Mo₃N₄Ti (space group No. 10) (+1.6% biaxial strain in the (001) plane, other dimensions held) was studied in r²SCAN, where its mean distance to the nearest neighbour equals 2.170 Å, its shortest distance from Mo to its first shell of neighbours equals 2.172 Å and its longest distance from Mo to its first shell of neighbours equals 2.216 Å.
Cd₄HgS₂Te₃ (space group No. 8) was studied in Stillinger-Weber (force field), where its bulk modulus equals 50 GPa.
Al₃CoRu₂ (space group No. 47) was studied in PET-OMat-S (machine-learned potential), where its formation energy equals -0.62 eV per atom.
Within HSE, N₂NbTa (space group No. 6) is found to have a computed band gap of 0.00 eV.
A sheet of MnCoSeTe was studied in GGA-PBE (remark: doubtful), where its mean distance to the nearest neighbour equals 2.429 Å, its height between the outermost atoms equals 3.135 Å, its lattice constant a equals 3.785 Å, its lattice constant b equals 3.871 Å and its mean distance from the Mn site to its 8 nearest neighbours equals 2.593 Å.
Within WC, alpha-BH₄K (space group No. 216) (+2% uniaxial strain along [110]) is found to have a hole mass (harmonic mean over directions) of 1.438 m_e, an energy relative to the unstrained cell of 0.152 meV/atom and a uniaxial stress, positive in tension of 0.434 GPa.
Al₄As₅Ga₃P₂ (space group No. 8) (-3% biaxial strain in the (010) plane, other dimensions held) was studied in PET-OMat-S (machine-learned potential), where its energy relative to the unstrained cell equals 22.82 meV/atom and its mean in-plane stress, positive in tension equals -5.646 GPa.
Ga₃STe₂ (space group No. 156) (P3m1 order with 33% unlike pairs) was studied in LDA (remark: doubtful: a label or description may not fit the structure that was computed), where its density of states within about 0.4 eV of the Fermi level equals 0.418 states/eV per atom.
AlGa₃P₃Sb (space group No. 160) was studied in GGA-PBE, where its hole mass (harmonic mean over directions) equals 0.164 m_e.
Within rigid-ion Morse (force field), Ba₂O₆TiZr (space group No. 38) (+2% biaxial strain in the (001) plane) (remark: doubtful) is found to have a volume of 14.2 Å³ per atom.
Ba2CoS2Br2 (space group I4/mmm) (spins ferromagnetic) was studied in r²SCAN, where its density of states within about 0.4 eV of the Fermi level equals 0.254 states/eV per atom, its spin polarisation near the Fermi level equals -66.56 % and its largest spin moment on one atom equals 2.044 μB.
Within GGA-PBEsol, InScMn2O6 (space group P-3m1) (-3.6% biaxial strain in the (0001) plane, other dimensions held) is found to have a net magnetic moment of 0.71 μB per atom.